| compound | symmetry | system | method | remark | surface formation energy [J m-2] |
|---|---|---|---|---|---|
| ZrPtSi2 (010) surface | Pmc2_1 | 6.9 Å slab | PBEsol | - | 2.5 |
| BaRh2AsP (100) surface | I4mm | 7.9 Å slab | PW91 | doubtful: it includes the strain energy of another functional's geometry | 0.9 |